Simulation summary

polar Pca2₁ ZrO$_{2}$ containing Mg on 6.25% of cation sites together with compensating O-site vacancies on 3.12% of O sites, ε$_{xx}$ = ε$_{yy}$ = +2% referred to the polar phase's (111) plane, this phase's own lowest-energy orientation, one SQS realization, Zr$_{30}$Mg$_{2}$O$_{62}$ by DFT-PBEsol (remark: not checked against measurements; the best-oriented polar phase is strongly distorted) => energy relative to the monoclinic film -12.5 meV per formula unit
reaction of TiF$_{4}$ with HBr to form TiBrF$_{3}$ and HF in the gas phase by ωB97M-V//ωB97X-D3(BJ) (remark: this method missed its lab check on transition metals' reaction enthalpies) => 298 K reaction enthalpy 33.6 kJ mol⁻¹, reaction Gibbs free energy (T = 100 °C, p = 1 bar) 30.4 kJ mol⁻¹, reaction Gibbs free energy (T = 200 °C, p = 1 bar) 29.5 kJ mol⁻¹, reaction Gibbs free energy (T = 300 °C, p = 1 bar) 28.6 kJ mol⁻¹, reaction Gibbs free energy (T = 400 °C, p = 1 bar) 27.8 kJ mol⁻¹
antipolar o-ZrO$_{2}$ (Pbca) with 6.25% of cation sites occupied by Ca and 6.25% by Mo, fully relaxed Zr$_{28}$Ca$_{2}$Mo$_{2}$O$_{64}$ supercell, one special quasi-random structure by r2SCAN+rVV10 (remark: not checked against measurements) => shortest cell edge in the pseudocubic setting 5.037 Å, median of the three pseudocubic lattice parameters 5.093 Å, longest pseudocubic lattice parameter 5.256 Å
orthorhombic titanium disilicide (space group Cmcm, orthorhombic), interstitial Ga diffusion, a < c < b by RPBE on r2SCAN geometries (remark: not checked against measurements) => diffusion barrier along [100] 1.03 eV, in-plane migration barrier, (010) plane 1.12 eV, barrier to long-range 3D migration 1.99 eV, formation energy of the highest transition state for Ga migration, referenced to bulk Ga 5.16 eV, energy cost of the true interstitial over the most stable form, where it replaces a host atom on its site 0.43 eV, migration barrier for purely interstitial diffusion, without occupying a host lattice site 1.73 eV